PBEsol predicts that the (100) tetragonal Sr2Pd4P3 surface in I-4m2, tetragonal (6.3 Å thick) has a work function φ of 3.93 eV.
r2SCAN predicts that the (11-20) hexagonal TaSi2 surface (7.9 Å thick) has an average DOS within approximately ±0.2 eV of the Fermi level of 0.455 states/eV per atom.
PET-OMat-S (machine-learned potential) gives hexagonal Ta2WN3 in P-6m2, hexagonal a Voigt–Reuss–Hill shear modulus of 195.2 GPa, a Hill-averaged Young's modulus of 492.3 GPa, a c11 of 625.8 GPa, a c12 of 202.9 GPa, a c13 of 188.8 GPa and a c33 of 683.2 GPa.
r2SCAN predicts that a Ga substitutional on Sn (GaSn) (site 2 of 4) in monoclinic La3Ru2Sn7 in P2/m, monoclinic (substituted fraction x = 1/14) has a substitution energy of 0.17 eV.
r2SCAN+rVV10 gives trigonal InGeTe3 in P-31m, trigonal a calculated density of 5.918 g/cm^3, an average nearest-neighbor distance of 2.632 Å, a unit-cell parameter a of 7.152 Å, a cell parameter along the c axis of 7.224 Å and an average bond length from Ge to its 4 closest atoms of 2.536 Å.
r2SCAN+rVV10 predicts that Co6NiCu5 in Pm has an average DOS within approximately ±0.4 eV of the Fermi level of 0.706 states/eV per atom, a spin polarization near EF of -59.73 % and a largest on-site spin moment of 1.998 Bohr magnetons.
PET-MAD-S 1.6 (machine-learned potential) predicts that WIr8 in I4/mmm has a lowest ω_opt(Γ) (< 0 if imaginary) of 86.04 cm-1.
OFR2 predicts that tetragonal AgBGeO4 in I-4, tetragonal has a calculated smallest direct gap of 2.199 eV.
r2SCAN gives the (11-20) rhombohedral Hf2ZnC surface in R-3m, rhombohedral (6.5 Å thick) a calculated VBM–CBM gap of 0.00 eV.
r2SCAN+rVV10 gives a S substitutional on Se (SSe) (site 1 of 4) in rhombohedral Sc2GeSe4 in R3m, rhombohedral (substituted fraction x = 1/16) a unit-cell parameter a of 3.800 Å, a cell parameter along the c axis of 40.56 Å, a mean dopant-site bond length (CN = 3) of 2.480 Å and a per-atom volume change ΔV/V0 of -0.856 %.
MS0 predicts that a Cd substitutional on Hg (CdHg) in tetragonal AgHg2TlS4 in I-42m, tetragonal (substituted fraction x = 1/8) has a calculated energy gap between occupied and unoccupied states of 0.000 eV.
HSE06 gives the (0001) trigonal Ru2Co surface in P-3m1, trigonal (18.9 Å thick) a calculated VBM–CBM gap of 0.00 eV.
HSE06 predicts that a neutral Al monovacancy (VAl) (site 3 of 3) in tetragonal FeIr4Al3 in P4/mmm, tetragonal (supercell size: 32 atoms) has an average DOS within approximately ±0.4 eV of the Fermi level of 0.122 states/eV per atom, a spin polarization near EF of 28.40 %, a total spin magnetic moment of the cell of 17.99 Bohr magnetons and a largest on-site spin moment of 3.695 Bohr magnetons.
r2SCAN+D3(BJ)+SOC gives a Ca substitutional on Y (CaY) in hexagonal YCu2Al3 in P6/mmm, hexagonal (substituted fraction x = 1/6) an average DOS within approximately ±0.4 eV of the Fermi level of 0.245 states/eV per atom.
r2SCAN predicts that N substituting for B in CrB4 in Immm (1 in 24) has an average DOS within approximately ±0.4 eV of the Fermi level of 0.127 states/eV per atom.
PBEsol predicts that Si substituting for As in UAs in Pm-3m (1 in 16) has a substitution energy of 1.19 eV.
r2SCAN predicts that ZrTiFe2 in P4/mmm (remark: doubtful: the average over energy may be far from the value at the Fermi level itself, and can even change the other way) has an average DOS within approximately ±0.4 eV of the Fermi level of 0.470 states/eV per atom.
PBEsol+DMFT gives a neutral Ti monovacancy (VTi) in tetragonal TiMnPd6 in P4/mmm, tetragonal (supercell size: 32 atoms) a maximum dynamically screened moment of a d shell in the paramagnetic state of 4.140 Bohr magnetons and a largest instantaneous d-shell moment m_inst of 4.215 Bohr magnetons.
CAM-B3LYP gives a Se substitutional on In (SeIn) in trigonal InSb in P3m1, trigonal (substituted fraction x = 1/18) (remark: doubtful) a calculated width of the largest electronic gap close to EF of 1.824 eV and a calculated energy gap between occupied and unoccupied states of 1.824 eV. As measured, undoped InSb (sphalerite, F-43m) has a band gap of 0.17 eV (300 K, direct).
WC predicts that tetragonal TiNbRh6In4 in I4/mmm, tetragonal has a calculated VBM–CBM gap of 0.00 eV.
mBEEF gives the (100) ScAlO3 perovskite surface in Pnma, orthorhombic (5.2 Å thick) an E_vac − E_CBM of 2.82 eV.
PBEsol gives the (10-10) trigonal SrAu2AgZn2 surface in P-3m1, trigonal (3.9 Å thick) a work function φ of 4.40 eV.
r2SCAN+SOC gives tetragonal Mg5Pd in P4/mmm, tetragonal an average DOS within approximately ±0.2 eV of the Fermi level of 0.321 states/eV per atom.
r2SCAN+rVV10 gives a two-dimensional structure of rhombohedral InSbGeTe4 in R3m, rhombohedral (layer count 2) (remark: doubtful) a valence band maximum below the vacuum level of 4.47 eV.
r2SCAN+SOC gives the (11-20) rhombohedral Ti2NbMoC4 surface in R-3m, rhombohedral (7.7 Å thick) (remark: doubtful: it includes the strain energy of another functional's geometry) a specific surface energy of 3.30 J/m².
r2SCAN predicts that monoclinic Cd2Ge2P3As in C2, monoclinic has an average volume per atom of 23.1 Å³ per atom.
r2SCAN predicts that triclinic BaGe7As3P9 in P1, triclinic has a formation energy from the elements of -0.21 eV atom⁻¹.
HSE06 predicts that CdGePAs in Cc has a calculated width of the largest electronic gap close to EF of 1.035 eV and a calculated energy gap between occupied and unoccupied states of 1.035 eV.
r2SCAN+SOC gives the (001) surface of Sc3Hf2N4 in C2/m (6.7 Å film) a work function φ of 3.72 eV.
PBEsol predicts that Ag2HgSiSe3Te in Cm has an average DOS within approximately ±0.2 eV of the Fermi level of 0.064 states/eV per atom, a Voigt–Reuss–Hill shear modulus of 14.51 GPa, a Hill-averaged Young's modulus of 39.46 GPa, a Hill-averaged Poisson ratio of 0.359, a longitudinal wave velocity of the polycrystalline aggregate of 3.219 km/s and an isotropic aggregate VS of 1.508 km/s.
HSE06 predicts that an Al substitutional on In (AlIn) (site 2 of 3) in tetragonal Ag2In5 in I4/mmm, tetragonal (substituted fraction x = 1/25) has a substitution energy of 0.31 eV.
PBEsol predicts that orthorhombic Hf2TaNbO8 in Cmm2, orthorhombic has a formation energy from the elements of -3.00 eV atom⁻¹.